Simulation summary

Formula & Space group & System & Functional & Remark & Result \\
\hline
4H-SiC & - & (Mg_Si–O_i) defect complex, 4H polytype, charge +1, spin 1/2, on the quasi-cubic site of Si, about C1 symmetry, nucleus: C with 4 Si at 1.87 to 1.90 Å, 2.85 Å from the atom with the most spin & PBEsol on HSE06 geometries & - & isotropic HFCC for ¹³C 7.60 MHz; b(¹³C) (where A∥ = a + 2b) 6.24 MHz; Voronoi spin population of the atom 0.058 electrons \\
α-GaN & - & (Ca_Ga–Ga_i) defect complex, charge 0, atom: Ga with 3 N at 1.90 to 2.17 Å and 5 Ga at 2.21 to 2.68 Å, part of the defect & HSE06 ΔSCF on r2SCAN geometries & such values missed their lab check, which had only other elements & Ga 2p core-level shift (CLS) referenced to the ideal bulk crystal 0.00 eV \\
a Si vacancy near the interface of SiO2 on 4H-SiC(1-100) & - & 1.0 Å into the 4H-SiC from interface 1, at a site bonded to 3 C + 1 O & HSE06 hybrid DFT & one site in one model; the defect moves or rebonds away from this site; includes a wider rearrangement of the stack; not converged with the cell's size; this method missed its lab check & ε(+3/+2) − E_VBM, 4H-SiC 0.03 eV; depth of the +3/+2 charge transition level below the conduction band edge of 4H-SiC 3.10 eV; (+3/+2) charge transition level above the a-SiO2 VBM 2.18 eV; (+3/+2) charge transition level below the CBM of amorphous SiO2 5.29 eV \\
the reaction CH3NH2* → CH3* + NH2* on Mo/Si-terminated tetragonal MoSi2(110) & - & - & rev-vdW-DF2 & not checked against measurements & ΔE_rxn (species adsorbed separately) -0.15 eV \\
scandium replacing one titanium atom 0.6 Å below the C54 TiSi2(131) surface terminated by silicon and titanium & - & cell edges a₀ < b₀ < c₀ & rev-vdW-DF2 & - & signed vertical distance of Sc above the clean slab's top atoms -0.35 Å; Sc displacement from the ideal lattice site 0.27 Å; distance between Sc and the closest Si atom 2.59 Å; distance between Sc and the closest Ti atom 3.19 Å; Bader effective charge of Sc 1.29 e; largest atomic displacement in the host lattice 0.24 Å \\
amorphous In-Ga-Zn-O (In:Ga:Zn = 4:1:1) & - & Zn atom (bonded to 4 O; 2.66 Å from the defect) at interstitial H (charge -1; as H on metal; nearest metals Ga at 1.6 Å, Zn at 1.8 Å, In at 2.5 Å, Zn at 2.7 Å and Ga at 3.1 Å) & LAK on r2SCAN geometries & such values missed their lab check; a learned potential made the glass; usually not the lowest form at this charge; includes a lasting rearrangement of the glass & zinc-67 quadrupolar coupling C_Q -20.5 MHz \\
single F atom inserted into amorphous W36Si14N50 & - & in one cell, at the highest saddle of the easiest endless path, with nearby atoms W 2.11, N 2.20, N 2.25, W 2.29, N 2.30, W 2.48 Å away, without zero-point energy & PBEsol on rescaled r2SCAN geometries & not checked against measurements; the glass itself settled at a site, which makes this unsure; a most stable site has a host atom moved to another place, and a lower one may have been missed; an unconverged hop may be higher; for H in metallic glasses such barriers are mostly above the measured ones; a learned potential made the glass & diffusion energy barrier 3.35 eV \\
reaction Ir(C2H4)2(Cp)* → Ir(C2H4)2* + (Cp)* on Ir(111) precovered with 1.2 (Cp) per nm² & - & supercell area of 1.61 nm² & optB88-vdW//rev-vdW-DF2 & the same calculation in rev-vdW-DF2 missed its lab check on clean surfaces' barriers; any barrier to entering the layer is left out; DFT didn't follow the whole path & transition-state energy relative to the gas-phase reactant 0.05 eV \\
monoclinic HfO2 & P21/c, no. 14 & (Al_Hf–Si_Hf) defect complex, charge 0, spin 1/2, about C1 symmetry, nucleus: O with 4 Hf at 2.14 to 2.32 Å, 2.49 Å from the atom with the most spin & HSE06 hybrid DFT & a lower, rearranged state exists & isotropic ¹⁷O hyperfine constant A_iso -14.3 MHz; anisotropic part b of the ¹⁷O hyperfine interaction (A∥ = a_iso + 2b) -7.06 MHz; nuclear quadrupole coupling constant of ¹⁷O -0.80 MHz; quadrupolar asymmetry parameter η_Q 0.39; Voronoi spin population of the atom 0.039 electrons; integrated s spin density inside the atomic PAW sphere 0.002 electrons \\
SiCl4* → SiCl3* + Cl* over RuSi(110) in the CsCl structure type, Ru/Si-terminated, carrying 3.1 PF3/nm² & - & supercell area of 0.97 nm² & harmonic transition-state theory on rev-vdW-DF2 & this method missed its lab check on clean surfaces' barriers; DFT didn't follow the whole path; may be too fast, as any rise to the separated fragments isn't counted & log10 k_f(200 °C) in s⁻¹ 1.8; log10 k_f(300 °C) in s⁻¹ 3.6; log10 k_f(400 °C) in s⁻¹ 4.8; log10 of the reactive sticking coefficient at 300 °C, neglecting site blocking by the layer -8.6 \\
baddeleyite (ZrO2) & - & (Ca_Zr–Cl_O) defect complex, charge -2, spin 1/2, on the O site with 3 Zr at a mean 2.09 Å, about C1 symmetry, nucleus: O with 4 Zr at 2.12 to 2.37 Å, 2.13 Å from the atom with the most spin & HSE06 hybrid DFT & - & oxygen-17 hyperfine interaction tensor eigenvalue closest to zero 6.71 MHz; oxygen-17 hyperfine interaction tensor eigenvalue with the middle absolute value -9.81 MHz; largest-magnitude principal value of the ¹⁷O hyperfine tensor 9.86 MHz; core contribution to the ¹⁷O Fermi contact term 2.27 MHz \\
a single Au adatom on diamond(111), with one H on each top C atom & - & - & rev-vdW-DF2 & the same calculation in r2SCAN+rVV10 missed its lab check on metal adatoms & atomic adsorption energy with respect to the isolated atom (negative means binding) -0.593 eV \\
α-AlF3(01-12) at its fivefold site & - & ligand transfer F* + BCl3 → Cl* + BFCl2, which hands Cl to a top Al atom (originally bonded to 5 F; already with 1 Cl in place of as many F), 1.92 nm² cell & r2SCAN+rVV10 & other bonds change too; the ligand ends on another atom & ZPE correction to the reaction energy (separated reactants → separated products) 0.01 eV \\
In-Ga-O in the amorphous phase (In:Ga at. ratio 1:5) & - & O atom (bonded to 1 In and 2 Ga; to 1 In and 3 Ga without the defect; 2.75 Å from the defect) at an O vacancy holding one H (charge -1; as H on metal; the missing O was bonded to 1 In and 2 Ga; nearest metals Ga at 1.7 Å, In at 1.9 Å, Ga at 2.1 Å, Ga at 3.1 Å and Ga at 3.6 Å) & r2SCAN meta-GGA & not checked against measurements; a learned potential made the glass; metals trap two of the electrons, and in HSE06 such forms are almost never as stable as charge +1; without the cell's charged background, about 0.2 eV higher per unit of positive charge; with the core hole its sign may differ & initial-state O 1s core-level binding energy shift relative to the O average in the defect-free film 0.04 eV; initial-state oxygen 1s core-electron binding energy minus that of the same atom without the defect -0.77 eV \\
cubic Ni3 Si1 & Pm-3m, no. 221 & molybdenum diffusing interstitially & r2SCAN meta-GGA & - & net Bader charge of the Mo atom in the transition state 0.32 e; transition-state molybdenum magnetic moment 0 μ_B; defect relaxation volume in the saddle-point configuration 29.0 Å^3; closest Mo-Ni contact in the saddle-point configuration 2.14 Å; closest Mo-Si contact in the saddle-point configuration 2.34 Å \\
hydroxylated α-Al2O3(0001) slab bearing 15.3 bridge-bonded OH per nm² & - & etch step *Al + *OH + HF(g) + HF(g) → *Al-F + HF(g) + H2O(g) (HF turning OH into H2O, with a second HF as the proton's relay), 1.37 nm² supercell & ωB97M-V//r2SCAN+rVV10 & not checked against measurements; a surface atom is also pulled from its site & overall reaction energy, separated reactants to separated products 1.83 eV; E(adsorbed products) − E(separated reactants) -0.37 eV \\